Simulation summary

Compound	System	Theory	Remark	Result
CH3OH(ads) → CH2OH(ads) + H(ads) on Mo(110) at a F precoverage of 10.7 nm⁻²	simulation cell of 1.12 nm² in the surface plane	harmonic transition-state theory on rev-vdW-DF2	this method missed its lab check on clean surfaces' barriers; the layer has a lower arrangement that the search missed; the barrier may be too high, as the path starts above the reactants' lowest state; counts from the reactant's rearranged layer; the top may be too high, as its layer is in a higher form than the reactant's; any barrier to entering the layer is left out	log10 γ (reaction probability per gas-phase collision with the surface, no blocking by the layer, 300 °C) -4.9
the reaction SiH(CH3)3* → Si(CH3)3* + H* on Ru(0001) precovered with 11.8 Si per nm²	1.02 nm² cell	harmonic transition-state theory on r2SCAN+rVV10//rev-vdW-DF2	the same calculation in rev-vdW-DF2 missed its lab check on clean surfaces' barriers; the surface itself rearranges; counts from the reactant's rearranged layer; may be too fast, as any rise to the separated fragments isn't counted	log10 of the fraction of gas-phase collisions with the surface that lead to reaction at 300 °C -1.3